Calculated properties

unsupported (010) nanosheet of 10 cation layers taken from the θ polymorph of Al$_2$O$_3$ (C2/m), indexed with a = 11.8 Å, b = 2.9 Å, c = 5.6 Å, no adsorbates; r2SCAN on r2SCAN+rVV10 geometries (remark: not checked against measurements); surface energy γ (mean of both faces) 2.04 J/m²; energy relative to the bulk α (corundum, R-3c) phase 462.2 meV per cation; energy of the crystal that it was cut from relative to the bulk α (corundum, R-3c) phase 54.6 meV per cation; abs. face-to-face vacuum-level offset 0.00 eV
amorphous Ga-Zn-O with Ga:Zn = 1:1, Ga atom (bonded to 5 O at 1.86 to 2.11 Å), quenched structure 2, no defects; HSE06 on r2SCAN geometries (remark: such values missed their lab check; a learned potential made the glass); ⁷¹Ga QCC (C_Q) -15.9 MHz
gaseous Hf(SiMe3)Cl3⁻, doublet, anion of: trichloro(trimethylsilyl)hafnium; ωB97X-D3(BJ); q$_{Hirshfeld}$(Hf) 0.32 e; Hirshfeld charge on the trimethylsilyl ligand -0.38 e; least positive chlorine partial atomic charge (Hirshfeld) -0.34 e; most positive Hirshfeld charge on a single Cl atom -0.30 e; Hirshfeld spin density on Hf 0.79; Hirshfeld spin population on the trimethylsilyl ligand 0.10
tetragonal P42/nmc HfO$_2$ with V substituting 3.12% of the cation sites and N substituting 1.56% of the anion sites, no applied stress, one SQS realization with cell contents Hf$_{31}$VO$_{63}$N; r2SCAN+rVV10 (remark: the tetragonal cell is distorted, and is tetragonal only on average); N effective coordination number 1.1; average bond length of N 1.698 Å